First-principles data

When Cl bound to the Ni vacancy in Ni$_{2}$Si (Pnma) (the lowest of the inequivalent Ni sites, Cl next to 8 Ni, one Si atom moved from its own site to a site of Ni) is calculated with DFT-r2SCAN, the nearest Cl–Ni separation is 2.15 Å and the distance from Cl to the nearest ideal Si lattice site (vacant) is 0.29 Å.